r²SCAN+rVV10 run on TlGa₄I₅ [Immm, #71] finished: electrons per atom (filled shells, I 5p) = 5.1, band centre from the valence band top (filled shells, I 5p) = -2.65 eV
r2SCAN run on Ag₂TiSiO₅ [P4/nmm, #129] finished: electrons per atom (filled shells, Ag 4d) = 9.9, band centre from the valence band top (filled shells, Ag 4d) = -1.96 eV, electrons per atom (filled shells, Ti 3d) = 2.0, band centre from the valence band top (filled shells, Ti 3d) = -4.16 eV, electrons per atom (filled shells, Si 3p) = 0.9, band centre from the valence band top (filled shells, Si 3p) = -5.53 eV
r2SCAN run on Ba₂PdCuAl₆ [R-3m, #166] finished: electrons per atom (filled shells, Ba 5p) = 5.9, band centre from the Fermi level (filled shells, Ba 5p) = -13.95 eV, electrons per atom (filled shells, Pd 4d) = 9.4, band centre from the Fermi level (filled shells, Pd 4d) = -4.54 eV, electrons per atom (filled shells, Cu 3d) = 9.7, band centre from the Fermi level (filled shells, Cu 3d) = -3.50 eV
r2SCAN run on Nb₂Ge [I4/mcm, #140] finished: electrons per atom (filled shells, Nb 4d) = 4.3, band centre from the Fermi level (filled shells, Nb 4d) = -2.30 eV, electrons per atom (filled shells, Ge 4s) = 1.2, band centre from the Fermi level (filled shells, Ge 4s) = -9.89 eV, electrons per atom (filled shells, Ge 4p) = 2.8, band centre from the Fermi level (filled shells, Ge 4p) = -4.01 eV
r2SCAN run on Sr₂Ni₃RhSn₄ [P-4m2, #115] finished: electrons per atom (filled shells, Sn 5p) = 3.1, band centre from the Fermi level (filled shells, Sn 5p) = -2.83 eV
r²SCAN+U run on europium orthochromite (EuCrO₃) finished: electrons per atom (filled shells, O 2p) = 4.9, band centre from the Fermi level (filled shells, O 2p) = -3.37 eV
r²SCAN+rVV10 run on C₄H₁₁B₁₀ClNO₃Re [P1, #1] finished: electrons per atom (filled shells, Cl 3p) = 5.3, band centre from the valence band top (filled shells, Cl 3p) = -1.89 eV
r²SCAN+U run on ponomarevite (K₄Cu₄OCl₁₀) finished: electrons per atom (filled shells, K 3p) = 6.0, band centre from the valence band top (filled shells, K 3p) = -11.89 eV, electrons per atom (filled shells, Cu 3d) = 9.3, band centre from the valence band top (filled shells, Cu 3d) = -3.35 eV, electrons per atom (filled shells, O 2p) = 5.1, band centre from the valence band top (filled shells, O 2p) = -3.33 eV
r2SCAN run on Ti₂Pt₉Ge [P4/mmm, #123] finished: electrons per atom (filled shells, Ti 3d) = 2.7, band centre from the Fermi level (filled shells, Ti 3d) = -3.52 eV, electrons per atom (filled shells, Pt 5d) = 9.0, band centre from the Fermi level (filled shells, Pt 5d) = -4.00 eV, electrons per atom (filled shells, Ge 4s) = 1.6, band centre from the Fermi level (filled shells, Ge 4s) = -9.40 eV
r2SCAN run on ScCu₆Zn₆ [Immm, #71] finished: electrons per atom (filled shells, Sc 3d) = 2.1, band centre from the Fermi level (filled shells, Sc 3d) = -1.92 eV, electrons per atom (filled shells, Cu 3d) = 9.8, band centre from the Fermi level (filled shells, Cu 3d) = -3.30 eV, electrons per atom (filled shells, Zn 3d) = 10, band centre from the Fermi level (filled shells, Zn 3d) = -7.53 eV
r2SCAN run on Pd₃Ag₂Zn [Cmmm, #65] finished: electrons per atom (filled shells, Pd 4d) = 9.6, band centre from the Fermi level (filled shells, Pd 4d) = -2.37 eV, electrons per atom (filled shells, Ag 4d) = 9.8, band centre from the Fermi level (filled shells, Ag 4d) = -4.30 eV, electrons per atom (filled shells, Zn 3d) = 10, band centre from the Fermi level (filled shells, Zn 3d) = -7.03 eV
r2SCAN run on Y₅CuPb₃ [P6₃/mcm, #193] finished: electrons per atom (filled shells, Pb 6p) = 3.2, band centre from the Fermi level (filled shells, Pb 6p) = -2.12 eV
r²SCAN+U run on K₄Np₃MoO₁₂ [C2/m, #12] finished: electrons per atom (filled shells, Mo 4d) = 4.0, band centre from the valence band top (filled shells, Mo 4d) = -2.59 eV, electrons per atom (filled shells, O 2p) = 4.7, band centre from the valence band top (filled shells, O 2p) = -3.15 eV
r2SCAN run on Sr₂AcAlO₅ [I4/mcm, #140] finished: electrons per atom (filled shells, Al 3p) = 0.6, band centre from the valence band top (filled shells, Al 3p) = -3.23 eV, electrons per atom (filled shells, Ac 6d) = 1.1, band centre from the valence band top (filled shells, Ac 6d) = -2.36 eV, electrons per atom (filled shells, Ac 5f) = 0.4, band centre from the valence band top (filled shells, Ac 5f) = -1.93 eV
r²SCAN+rVV10 run on Tl₂Ag₂PaSe₄ [C2/m, #12] finished: electrons per atom (filled shells, Pa 5f) = 1.9, band centre from the valence band top (filled shells, Pa 5f) = -0.94 eV, electrons per atom (filled shells, Se 4p) = 4.5, band centre from the valence band top (filled shells, Se 4p) = -3.26 eV
r²SCAN+rVV10 run on BaZrI₆ [C2/m, #12] finished: electrons per atom (filled shells, Ba 5p) = 6.0, band centre from the valence band top (filled shells, Ba 5p) = -12.70 eV, electrons per atom (filled shells, Zr 4d) = 2.6, electrons per atom (filled shells, I 5p) = 5.4, band centre from the valence band top (filled shells, I 5p) = -1.51 eV
r2SCAN run on HfPt5Sb [P4/mmm] finished: electrons per atom (filled shells, Hf 5d) = 2.9, band centre from the Fermi level (filled shells, Hf 5d) = -4.33 eV, electrons per atom (filled shells, Pt 5d) = 9.0, band centre from the Fermi level (filled shells, Pt 5d) = -3.95 eV, electrons per atom (filled shells, Sb 5s) = 1.6, band centre from the Fermi level (filled shells, Sb 5s) = -10.72 eV
r²SCAN+rVV10 run on C₂₄H₂₄I₆N₁₂O₂ [P-1, #2] finished: electrons per atom (filled shells, C 2p) = 2.5, band centre from the valence band top (filled shells, C 2p) = -5.82 eV, electrons per atom (filled shells, H 1s) = 0.6, band centre from the valence band top (filled shells, H 1s) = -6.92 eV, electrons per atom (filled shells, O 2p) = 4.9, band centre from the valence band top (filled shells, O 2p) = -6.31 eV
r2SCAN run on La₃Al₄Ge₄ [C2/m, #12] finished: electrons per atom (filled shells, Ge 4s) = 1.3, band centre from the Fermi level (filled shells, Ge 4s) = -9.08 eV, electrons per atom (filled shells, Ge 4p) = 2.9, band centre from the Fermi level (filled shells, Ge 4p) = -3.25 eV
r²SCAN+rVV10 run on C₆H₁₈N₂O₆P₂ [P2₁/c, #14] finished: electrons per atom (filled shells, C 2p) = 3.1, band centre from the valence band top (filled shells, C 2p) = -4.59 eV, electrons per atom (filled shells, H 1s) = 0.6, band centre from the valence band top (filled shells, H 1s) = -5.26 eV, electrons per atom (filled shells, P 3p) = 1.3, band centre from the valence band top (filled shells, P 3p) = -4.70 eV
r²SCAN+U run on CuZn₂WO₆ [P1, #1] finished: electrons per atom (filled shells, O 2p) = 5.1, band centre from the valence band top (filled shells, O 2p) = -3.04 eV
r2SCAN run on Ag₂Au₃In₂ [C2/m, #12] finished: electrons per atom (filled shells, In 5p) = 2.3, band centre from the Fermi level (filled shells, In 5p) = -3.77 eV
r²SCAN+U run on Na₄Fe₂O₅ [P2₁/c, #14] finished: electrons per atom (filled shells, Fe 3d) = 5.8, band centre from the valence band top (filled shells, Fe 3d) = -4.88 eV, electrons per atom (filled shells, O 2p) = 5.2, band centre from the valence band top (filled shells, O 2p) = -2.18 eV
r²SCAN+U run on AgNi(SO₄)F [P-1, #2] finished: electrons per atom (filled shells, Ag 4d) = 9.9, band centre from the valence band top (filled shells, Ag 4d) = -0.82 eV, electrons per atom (filled shells, Ni 3d) = 8.2, band centre from the valence band top (filled shells, Ni 3d) = -3.07 eV, electrons per atom (filled shells, S 3p) = 1.2, band centre from the valence band top (filled shells, S 3p) = -7.24 eV
r2SCAN run on Sr₃ScIrO₆ [R-3c, #167] finished: electrons per atom (filled shells, Sc 3d) = 1.3, band centre from the valence band top (filled shells, Sc 3d) = -3.87 eV, electrons per atom (filled shells, Ir 5d) = 7.1, band centre from the valence band top (filled shells, Ir 5d) = -2.67 eV, electrons per atom (filled shells, O 2p) = 5.1, band centre from the valence band top (filled shells, O 2p) = -3.70 eV
r2SCAN run on Ba₂LuRuO₆ [Fm-3m, #225] finished: electrons per atom (filled shells, Ba 5p) = 5.9, band centre from the valence band top (filled shells, Ba 5p) = -11.23 eV, electrons per atom (filled shells, Lu 5d) = 1.4, band centre from the valence band top (filled shells, Lu 5d) = -3.30 eV, electrons per atom (filled shells, Lu 4f) = 14, band centre from the valence band top (filled shells, Lu 4f) = -2.32 eV
r2SCAN run on TiWCo6 [Cmmm] finished: electrons per atom (filled shells, Ti 3d) = 3.0, band centre from the Fermi level (filled shells, Ti 3d) = -2.64 eV, electrons per atom (filled shells, W 5d) = 5.0, band centre from the Fermi level (filled shells, W 5d) = -3.79 eV, electrons per atom (filled shells, Co 3d) = 7.9, band centre from the Fermi level (filled shells, Co 3d) = -2.15 eV
r²SCAN+rVV10 run on CaNiBi2 [P4/nmm] finished: electrons per atom (filled shells, Ni 3d) = 9.0, band centre from the Fermi level (filled shells, Ni 3d) = -1.65 eV, electrons per atom (filled shells, Bi 6s) = 1.8, band centre from the Fermi level (filled shells, Bi 6s) = -11.09 eV, electrons per atom (filled shells, Bi 6p) = 3.8, band centre from the Fermi level (filled shells, Bi 6p) = -2.79 eV
r2SCAN run on ZnBeS₂ [Pmn2₁, #31] finished: electrons per atom (filled shells, Zn 3d) = 10, band centre from the valence band top (filled shells, Zn 3d) = -6.24 eV, electrons per atom (filled shells, S 3p) = 4.9, band centre from the valence band top (filled shells, S 3p) = -2.83 eV
r2SCAN run on SrSn(AsO4)2 [C2/m] finished: electrons per atom (filled shells, As 4p) = 1.2, band centre from the valence band top (filled shells, As 4p) = -4.51 eV, electrons per atom (filled shells, O 2p) = 5.0, band centre from the valence band top (filled shells, O 2p) = -2.28 eV
r2SCAN run on MgAl2S4 [Fd-3m] finished: electrons per atom (filled shells, Al 3p) = 1.7, electrons per atom (filled shells, S 3p) = 4.9, band centre from the valence band top (filled shells, S 3p) = -2.07 eV
r2SCAN run on BaSrAuGeSi₂ [Fmmm, #69] finished: electrons per atom (filled shells, Ba 5p) = 6.0, band centre from the Fermi level (filled shells, Ba 5p) = -13.45 eV, electrons per atom (filled shells, Au 5d) = 9.7, band centre from the Fermi level (filled shells, Au 5d) = -5.17 eV, electrons per atom (filled shells, Ge 4s) = 1.5, band centre from the Fermi level (filled shells, Ge 4s) = -8.83 eV